First-principles data

## interstitial H in amorphous Ga-Zn oxide (Ga:Zn = 2:1), 168-atom sample no. 3
DD-PBE0 + transition-state theory with r2SCAN prefactors results
remark: a learned potential made the glass; the activation energy is too high, to judge by measurements
Arrhenius activation energy of the defect diffusivity (q = +1, 100–400 °C): 1.32 eV
log10 of the diffusion pre-exponential factor D0 in cm²/s, charge state +1, 100 to 400 °C: -1.8

## the gas-phase dissociation SnCp(OH) → SnCp + OH
r2SCAN-D4//ωB97X-D3(BJ) results
remark: not checked against measurements
energy required to break the bond at T = 0 K: 3.97 eV

## *CCHC(C)O + *O → *CCC(C)O + *OH on Mo(321)
RPBE//rev-vdW-DF2 results
E_act vs. separately adsorbed reactants: 1.87 eV

## GaN in P63mc, wurtzite structure, under a constant hydrostatic pressure of 8 GPa, in shear on (0001) along [1-100], other stresses relaxed, stress and strain counted from the hydrostatic state
r²SCAN results
τ_true at shear strain γ = 21%: 17.0 GPa
τ_true at shear strain γ = 24.5%: 18.6 GPa
τ_true at shear strain γ = 28%: 19.9 GPa
τ_true at shear strain γ = 31.5%: 20.7 GPa
τ_true at shear strain γ = 35%: 20.4 GPa

## Ce-substituted Pca2₁ Hf0.5Zr0.5O2, 6.25% of cation sites, stress-free, one quasi-random Hf15Zr15Ce2O64 cell, uniform polarization reversal with the polar and spacer layers swapping roles
r2SCAN+rVV10 results
remark: not checked against measurements
reaction energy of polarization switching, E_final − E_initial, without dopant rearrangement: -0.3 meV per formula unit
½ΔP on switching, c-axis component: 51.5 μC/cm2

## gaseous SiH3CH2SiH2Me⁺, doublet, cation of: 1,3-disilabutane
ωB97X-D3(BJ) results
ZPVE: 2.846 eV

## the aqueous cleavage of the Ti-O bond of Ti(OH)3-OTi(OH)3 (a cluster model of TiO2) by HF2⁻ with NH4⁺, 3 further explicit waters, etchant at 1 mol/L, its parts already together, a path on which the metal first binds the new group
r2SCAN-D4/SMD//B3LYP-D4 results
remark: this method missed its lab check; the change with temperature is unreliable; the metal has fewer neighbors than in many solids, so may react far more easily than its film; the metal may hold too few waters; ωB97M-V's barriers on metals are below measured ones; forms with a further bridge, which can be much lower, were left out
log10 of the Eyring rate constant per bond (s⁻¹) at 80 °C and 1 M preassociated etchant: 5.7

## amorphous InGaZnO4 of low density (5.53 g/cm³), O atom (bonded to 2 In and 1 Ga; 3.95 Å from the defect) at an O vacancy (charge 0; the missing O was bonded to 3 In and 1 Zn; nearest metals In at 1.7 Å, Zn at 2.0 Å, In at 2.5 Å, In at 2.9 Å and In at 2.9 Å)
r²SCAN results
remark: not checked against measurements; a learned potential made the glass; with the core hole its sign may differ
O 1s binding energy shift in the initial-state approximation, relative to the O mean in the pristine film: 0.07 eV
initial-state O 1s core-level shift (CLS) from the same atom's binding energy in the pristine structure: -0.20 eV

## rutile TiO2 supercell (16 formula units) with 1 Sr substituting for Ti and 2 F for O, lowest arrangement found, stress-free, space group P1, the ideal rutile cell's axes a ≤ b
GGA-PBEsol results
remark: not checked against measurements; the rutile cell can't hold a distortion that may lower it; the cell is polar, so this may be a frozen ferroelectric's response; undoped rutile TiO2 comes out much too soft; includes local shifts around the defects
P_ionic from formal oxidation states: 11.1 μC/cm2

## 4H-SiC, C_{i} defect, net spin 2 μB at charge 0 and 1 μB at charge -1, in a metastable form at charge 0
DD-r2SCAN + one-dimensional multiphonon theory with HSE06 coupling results
remark: such values missed their lab check badly, and real capture can be far faster
electron capture cross-section σn at 300 K via direct multiphonon emission, defect charge q = 0 before capture: 1.5e-14 cm²

## ZrSi in Cmcm, silicon-on-zirconium-site plus zirconium monovacancy pair
r²SCAN results
remark: not checked against measurements; a lower path may exist
migration volume ΔVm along [001]: 2.6 Å3
Vineyard attempt frequency along c: 18 THz
magnitude of the imaginary frequency at the saddle point along c: 3.2 THz

## second transition state in the aqueous cleavage of the Si-O bond of Si(CH=CH2)(OH)2-OSiH3 (a cluster model of a low-k film or a silane's monolayer) by HF2⁻, 3 further explicit waters, etchant at 1 mol/L, associative path; at this point: Si-O breaks and H transfer
ωB97M-V/SMD//B3LYP-D4 results
Si–O(leaving group) Wiberg bond index: 0.36
IAO charge on the central Si atom: 1.81 e
leaving-oxygen IAO charge: -0.93 e

## hydroxylated monoclinic ZrO2(-111), with 4.5 bridging OH per nm², reaction Ru(tmm)(CO)3 → Ru(tmm)(CO)2* + CO (Ru(tmm)(CO)3 = tricarbonyl(trimethylenemethane)ruthenium) at a full inhibitor layer of (dimethylamino)trimethylsilane (bound by SiMe3(NMe2) + H* → SiC3H9* + C2H7N; 3.0 per nm²), 1.33 nm² cell, gas at 10 Pa
transition-state theory on optB88-vdW//r2SCAN+rVV10 results
remark: not checked against measurements; from a constrained structure, not a true saddle; the final products' energy is unknown; with estimated vibrations
log₁₀ of the net reaction rate per surface site (s⁻¹) at 150 °C, side reactions ignored: -43.0
log₁₀ of the net reaction rate per surface site (s⁻¹) at 250 °C, side reactions ignored: -35.0
log₁₀ of the net reaction rate per surface site (s⁻¹) at 350 °C, side reactions ignored: -29.5

## gas-phase dissociation Ir(hfac)⁺ → Ir + hfac⁺ (rearranged), hfac: hexafluoroacetylacetonato
ωB97M-V//ωB97X-D3(BJ) results
remark: not checked against measurements; includes a large, rough spin-orbit shift
dissociation energy D_0: 5.53 eV

## gas-phase dissociative ionization e⁻ + GaMe2(NMe2) → GaMe(NMe2)⁺ + CH3 + 2 e⁻
B2GP-PLYP-D3(BJ)//ωB97X-D3(BJ) results
remark: not checked against measurements
Eth (thermochemical, 0 K): 9.27 eV

## CoCp2 adsorbed on amorphous Al2O3 with 7.2 OH per nm², coverage 0.90 per nm², intact
HSE06-D3//r2SCAN+rVV10 results
remark: not checked against measurements; one small patch, and a learned potential made the glass; the surface is metastable, as it has a lower form
Ead (negative values indicate attraction to the surface): -0.94 eV